formula	symmetry	case	theory	remark	result
Al2Sc	Fd-3m, cubic	freestanding 1.83 nm thick membrane with (100) surface orientation, made, 19 layers, Al on both surfaces, 300 K, current ∥ less conductive in-plane <110>	PBEsol on rescaled r2SCAN geometries	not checked against measurements	width-normalised Sharvin conductance GSh/W 8.66 G₀/nm; Sharvin conductance per unit area 0.369 ×10¹⁵ S/m²; ballistic G/A as a fraction of the bulk value 0.677; σ/σ_bulk (same constant τ) 0.473
niobium disilicide	P6222, hexagonal	freestanding 1.13 nm thick membrane with (10-11) surface orientation, made, 29 atomic layers, symmetric Si termination, as-cut d12 = 0.67 Å to the subsurface Si layer, T = 300 K, I ∥ [11-2-3]	RPBE on rescaled r2SCAN geometries	not checked against measurements; partly reconstructed from the ideal cut	width-normalised Sharvin conductance GSh/W 3.50 G₀/nm; Sharvin conductance per unit area 0.238 ×10¹⁵ S/m²; ballistic G/A as a fraction of the bulk value 0.647; σ/σ_bulk (same constant τ) 0.315
platinum	Fm-3m, cubic	freestanding 0.68 nm thick membrane with (111) surface orientation, made, 3 atomic layers thick, top surface covered by an ordered fluorine overlayer at 7.5 atoms nm⁻², T = 300 K, current ∥ [10-1]	PBEsol + non-self-consistent spin-orbit coupling	not checked against measurements	width-normalised Sharvin conductance GSh/W 11.2 G₀/nm; Sharvin conductance per unit area 1.28 ×10¹⁵ S/m²; ballistic G/A as a fraction of the bulk value 0.727; σ/σ_bulk (same constant τ) 0.646; ballistic conductance normalised by that of the bare film for the same transport direction 0.801
nickel	Fm-3m, cubic	freestanding 0.8 nm thick membrane with (111) surface orientation, made, 4-layer slab at 300 K, current in the [10-1] direction	r2SCAN on rescaled PBEsol geometries	not checked against measurements	ballistic Landauer conductance per unit width at μ − EF = -0.2 eV 15.6 G₀/nm; ballistic Landauer conductance per unit width at μ − EF = -0.1 eV 15.7 G₀/nm; ballistic Landauer conductance per unit width at μ − EF = +0.1 eV 17.2 G₀/nm; ballistic Landauer conductance per unit width at μ − EF = +0.2 eV 17.4 G₀/nm
molybdenum monophosphide	P-6m2, hexagonal	freestanding 1.11 nm thick membrane with (0001) surface orientation, made, 7 atomic planes, Mo termination on each side, ordered Cl adsorption on the top surface at 5.5 atoms nm⁻², [1-100] transport at 300 K	r2SCAN	not checked against measurements; the adsorbed atoms are so close that they probably repel and overlap	width-normalised Sharvin conductance GSh/W 8.45 G₀/nm; Sharvin conductance per unit area 0.588 ×10¹⁵ S/m²; ballistic G/A as a fraction of the bulk value 0.991; σ/σ_bulk (same constant τ) 0.455; ballistic conductance normalised by that of the bare film for the same transport direction 1.02
titanium disilicide	Cmcm, orthorhombic	freestanding 4.28 nm thick membrane with (010) surface orientation, made, 31 atomic layers thick, terminated on each side by Si 1.99 Å above the next Ti plane before relaxation, current in the [100] direction at 300 K	r2SCAN	not checked against measurements	ballistic Landauer conductance per unit width at μ − EF = -0.2 eV 23.0 G₀/nm; ballistic Landauer conductance per unit width at μ − EF = -0.1 eV 22.2 G₀/nm; ballistic Landauer conductance per unit width at μ − EF = +0.1 eV 18.9 G₀/nm; ballistic Landauer conductance per unit width at μ − EF = +0.2 eV 18.7 G₀/nm
gold	Fm-3m, cubic	freestanding 1.19 nm thick membrane with (111) surface orientation, made, 5 atomic layers thick, top surface covered by an ordered oxygen overlayer at 6.8 atoms nm⁻², T = 300 K, current ∥ [10-1]	PBEsol on rescaled r2SCAN geometries	not checked against measurements; partly reconstructed from the ideal cut	width-normalised Sharvin conductance GSh/W 9.08 G₀/nm; Sharvin conductance per unit area 0.597 ×10¹⁵ S/m²; ballistic G/A as a fraction of the bulk value 0.650; σ/σ_bulk (same constant τ) 0.486; ballistic conductance normalised by that of the bare film for the same transport direction 0.636
scandium trialuminide	Pm-3m, cubic	freestanding 3.07 nm thick membrane with (111) surface orientation, made, 13 atomic layers thick, top surface covered by an ordered oxygen overlayer at 3.5 atoms nm⁻², T = 300 K, current ∥ [1-21]	PBEsol on rescaled r2SCAN geometries	not checked against measurements	width-normalised Sharvin conductance GSh/W 14.3 G₀/nm; Sharvin conductance per unit area 0.363 ×10¹⁵ S/m²; ballistic G/A as a fraction of the bulk value 0.641; σ/σ_bulk (same constant τ) 0.429; ballistic conductance normalised by that of the bare film for the same transport direction 0.983
Cu2Al3	P-3m1	free-standing 1.43 nm thick (11-20) film, 7 atomic layers, 300 K, current along [1-100]	RPBE on rescaled r2SCAN geometries	not checked against measurements	ballistic Landauer conductance per unit width at μ − EF = -0.2 eV 10.8 G₀/nm; ballistic Landauer conductance per unit width at μ − EF = -0.1 eV 10.0 G₀/nm; ballistic Landauer conductance per unit width at μ − EF = +0.1 eV 9.76 G₀/nm; ballistic Landauer conductance per unit width at μ − EF = +0.2 eV 10.6 G₀/nm
Pt2Si	I4/mmm	free-standing 0.33 nm thick (101) film, 3 atomic layers, both faces Pt-terminated and cut 0.82 Å above the next Si layer, 300 K, current along [1-1-1]	PBEsol + non-self-consistent spin-orbit coupling on rescaled r2SCAN geometries	not checked against measurements	ballistic Landauer conductance per unit width at μ − EF = -0.2 eV 4.29 G₀/nm; ballistic Landauer conductance per unit width at μ − EF = -0.1 eV 4.11 G₀/nm; ballistic Landauer conductance per unit width at μ − EF = +0.1 eV 2.66 G₀/nm; ballistic Landauer conductance per unit width at μ − EF = +0.2 eV 1.77 G₀/nm
gold dialuminide	Fm-3m, cubic	freestanding 0.21 nm thick membrane with (110) surface orientation, made, conduction along [001] at 300 K, thickness of 1 atomic plane	PBEsol + non-self-consistent spin-orbit coupling on rescaled r2SCAN geometries	not checked against measurements	ballistic Landauer conductance per unit width at μ − EF = -0.2 eV 3.28 G₀/nm; ballistic Landauer conductance per unit width at μ − EF = -0.1 eV 3.49 G₀/nm; ballistic Landauer conductance per unit width at μ − EF = +0.1 eV 3.27 G₀/nm; ballistic Landauer conductance per unit width at μ − EF = +0.2 eV 2.89 G₀/nm
iridium monosilicide	Pnma, orthorhombic	freestanding 1.94 nm thick membrane with (100) surface orientation, made, 21 atomic layers thick, terminated on each side by Si 1.00 Å above the next Ir plane before relaxation, current in the [010] direction at 300 K	PBEsol + non-self-consistent spin-orbit coupling on rescaled r2SCAN geometries	not checked against measurements	width-normalised Sharvin conductance GSh/W 15.1 G₀/nm; Sharvin conductance per unit area 0.603 ×10¹⁵ S/m²; ballistic G/A as a fraction of the bulk value 0.888; σ/σ_bulk (same constant τ) 0.632
TaP	I41md	free-standing 0.57 nm thick (001) film, 4 atomic layers, unlike faces with the top one Ta-terminated, with 9 H atoms/nm² adsorbed in an ordered layer on the top face, 300 K, current along the more conductive in-plane <100> axis	RPBE on rescaled r2SCAN geometries	not checked against measurements; the relaxation wasn't fully converged; functionals differ widely on its moments; another spin state competes	width-normalised Sharvin conductance GSh/W 4.95 G₀/nm; Sharvin conductance per unit area 0.668 ×10¹⁵ S/m²; ballistic G/A as a fraction of the bulk value 13.2; σ/σ_bulk (same constant τ) 8.52; ballistic conductance normalised by that of the bare film for the same transport direction 0.984
triniobium aluminide	Pm-3n, cubic	freestanding 1.76 nm thick membrane with (100) surface orientation, made, 13 atomic layers thick, Al/Nb-terminated on both sides, at 300 K, current parallel to the better-conducting in-plane <100> axis	RPBE on rescaled r2SCAN geometries	not checked against measurements; functionals differ widely on its moments	ballistic Landauer conductance per unit width at μ − EF = -0.2 eV 10.5 G₀/nm; ballistic Landauer conductance per unit width at μ − EF = -0.1 eV 9.44 G₀/nm; ballistic Landauer conductance per unit width at μ − EF = +0.1 eV 9.71 G₀/nm; ballistic Landauer conductance per unit width at μ − EF = +0.2 eV 10.1 G₀/nm
nickel monosilicide	Pnma, orthorhombic	freestanding 1.11 nm thick membrane with (001) surface orientation, made, 16-atomic-layer slab, both surfaces Si-terminated, unrelaxed spacing of 0.59 Å to the subsurface Ni layer, ordered F adlayer (5.9 atoms/nm²) on the top surface, T = 300 K, transport along [010]	RPBE on rescaled r2SCAN geometries	not checked against measurements	ballistic Landauer conductance per unit width at μ − EF = -0.2 eV 7.74 G₀/nm; ballistic Landauer conductance per unit width at μ − EF = -0.1 eV 8.16 G₀/nm; ballistic Landauer conductance per unit width at μ − EF = +0.1 eV 7.84 G₀/nm; ballistic Landauer conductance per unit width at μ − EF = +0.2 eV 7.53 G₀/nm
Al3Hf	I4/mmm, tetragonal	freestanding 0.23 nm thick membrane with (112) surface orientation, made, D0₂₂ structure, 1 atomic layer, 300 K, current along [1-10]	PBEsol + non-self-consistent spin-orbit coupling on rescaled r2SCAN geometries	not checked against measurements; the relaxation wasn't fully converged; functionals differ widely on its moments; run without spin, though it may be magnetic	width-normalised Sharvin conductance GSh/W 1.36 G₀/nm; Sharvin conductance per unit area 0.450 ×10¹⁵ S/m²; ballistic G/A as a fraction of the bulk value 0.987; σ/σ_bulk (same constant τ) 0.371